{"formula": "a-Si₃N₄ slab terminated by NH₂ (4.3 nm⁻²) and NH (4.3 nm⁻²)", "case": "reaction NH2* + triazole → C2H2N3* + NH3 (triazole = 1,2,4-triazole), 1.16 nm² cell, gas at 10 Pa", "xc": "transition-state theory on optB88-vdW//r2SCAN+rVV10", "remark": "r2SCAN+rVV10 missed its lab check on sticking probabilities; a lower path may exist; its edge-sharing tetrahedra may be unusually reactive; one patch of a glass that a learned potential made; the slab has a lower form", "log10 of the site-normalised net rate (s⁻¹) at 150 °C, parallel reactions not considered": -4.3, "log10 of the site-normalised net rate (s⁻¹) at 250 °C, parallel reactions not considered": -3.4, "log10 of the site-normalised net rate (s⁻¹) at 350 °C, parallel reactions not considered": -3.0, "log10 of the site-normalised net rate (s⁻¹) at 450 °C, parallel reactions not considered": -2.6}
{"formula": "methylated a-SiO₂ representing SiOCH, with surface densities of 2.8 nm⁻² for Si-CH₃ and 1.4 nm⁻² for OH", "case": "reaction C4H10O3P* + H2 → BuPO3H2 + H* at a full inhibitor layer of butylphosphonic acid (bound by BuPO3H2 + OH* → PC4H10O3* + H2O; 0.7 per nm²), 1.45 nm² cell, gas at 10 Pa", "xc": "transition-state theory on ωB97M-V//r2SCAN+rVV10", "remark": "r2SCAN+rVV10 missed its lab check on layers' densities and losses; one patch of a glass that a learned potential made; the slab may have a lower form", "log10 of the site-normalised net rate (s⁻¹) at 150 °C, parallel reactions not considered": -19.9, "log10 of the site-normalised net rate (s⁻¹) at 250 °C, parallel reactions not considered": -15.7, "log10 of the site-normalised net rate (s⁻¹) at 350 °C, parallel reactions not considered": -12.9, "log10 of the site-normalised net rate (s⁻¹) at 450 °C, parallel reactions not considered": -10.8}